{"formula": "a free-standing (001) film of 6 cation layers cut from polar orthorhombic (Pca21) HfO2", "case": "polar axis c, 1×2 cell, with 2 × (OH⁻ added on the positive face and H⁺ added on the negative face), doped with 1 Mg for Hf and 1 O vacancy per 52 Å² cell, dopants in the outermost cation layer at the polarization's positive face", "xc": "PBEsol on r2SCAN+rVV10 geometries", "remark": "the same calculation in r2SCAN+rVV10 missed its lab check; the doped film is only metastable with the dopants in the middle", "segregation energy from the film's middle (negative if favorable) [eV per Mg]": -0.451}